formula, case, method, remark, isotropic ⁶⁹Ga hyperfine coupling [MHz], principal ⁶⁹Ga hyperfine value (smallest in size) [MHz], principal ⁶⁹Ga hyperfine value (middle in size) [MHz], principal ⁶⁹Ga hyperfine value (largest in size) [MHz]
amorphous InGaZnO4 with a low mass density of 4.75 g cm⁻³, "Ga atom (neighbours O at 1.81, 1.82 and 1.87 Å; nearest metal In at 2.81 Å; 1.85 Å from the defect) with the most spin in its sphere at an O vacancy (charge +1; the missing O was bonded to 2 In and 1 Ga; nearest metals Ga at 1.8 Å, In at 2.1 Å, Zn at 3.3 Å, In at 3.5 Å and In at 3.7 Å)", r2SCAN, not checked against measurements; a learned potential made the glass; this method's Ga and In couplings were 30 to 70% too small in two measured radicals; the isotropic part lacks core polarization; this form is never the stable one in HSE06, 1013, 959, 961, 1121
amorphous Ga2O3, "Ga atom (neighbours O at 1.78, 1.89 and 1.92 Å; nearest metal Ga at 2.97 Å; 1.65 Å from the defect) with the most spin in its sphere at an O vacancy (charge +1; the missing O was bonded to 4 Ga; nearest metals Ga at 1.7 Å, Ga at 2.1 Å, Ga at 2.2 Å, Ga at 2.3 Å and Ga at 3.3 Å)", r2SCAN, not checked against measurements; a learned potential made the glass; this method's Ga and In couplings were 30 to 70% too small in two measured radicals; the isotropic part lacks core polarization; this form is never the stable one in HSE06, 2731, 2654, 2655, 2883
amorphous gallium zinc oxide with an atomic Ga:Zn ratio of 5:1, "Ga atom (neighbours O at 1.80, 1.83 and 1.89 Å; nearest metal Ga at 2.74 Å; 1.8 Å from the defect) with the most spin in its sphere at an O vacancy holding one H (charge 0; as H on metal; the missing O was bonded to 3 Ga; nearest metals Ga at 1.6 Å, Ga at 1.8 Å, Ga at 2.0 Å, Ga at 3.5 Å and Ga at 3.5 Å)", HSE06 on r²SCAN geometries, not checked against measurements; a learned potential made the glass; the structure isn't a minimum in HSE06; this method's Ga and In couplings were 30 to 70% too small in two measured radicals; the isotropic part lacks core polarization; this form is never the stable one in HSE06, 1487, 1414, 1418, 1629